GGA-PBEsol predicts that the (1 1 0) facet of bcc Fe (9.9 Å thick film) has an electronic DOS in a window of about ±0.2 eV centered on the Fermi energy of 1.148 states/eV per atom, a spin polarization near E_F of 21.81 % and a largest local spin magnetic moment μ_spin of 2.427 μB.

GGA-PBEsol gives a neutral phosphorus self-interstitial (P_{i}) in TaNbMoP3 (P3m1) (24-atom simulation cell, +1% equibiaxial strain parallel to (0001)) an electronic DOS in a window of about ±0.4 eV centered on the Fermi energy of 0.444 states/eV per atom.

r²SCAN predicts that bromine incorporated on the selenium sublattice (Br_{Se}) in pyrite-type PdSe2 (site fraction 1/16) has a unit-cell parameter a of 6.247 angstrom, a mean dopant–neighbour distance over the 4 closest atoms of 2.777 angstrom and a relative change in mean atomic volume of 0.450 %.

AM05 gives Ta3Sb (Pm-3n) a theoretical bandgap of 0.00 eV. When it is measured, the band gap is 0 eV (A15, a metal, no gap).

HSE06@PBE gives LaSi2NbO8 (I-4m2) a theoretical bandgap of 4.34 eV.

r²SCAN predicts that the (11-20) facet of WMo2CrN4 (P-3m1) (4.2 Å thick film) (remark: doubtful) has an electronic DOS in a window of about ±0.2 eV centered on the Fermi energy of 0.636 states/eV per atom.

PBEsol+D3(BJ) gives the (1 1 0) facet of MgO (9.0 Å thick film) an electron affinity χ of 2.72 eV. In experiments on MgO (Fm-3m), the electron affinity is 1 eV.

GGA-PBE predicts that Li4Cl3Br (R-3m) has a static dielectric constant ε_0 of 16.6.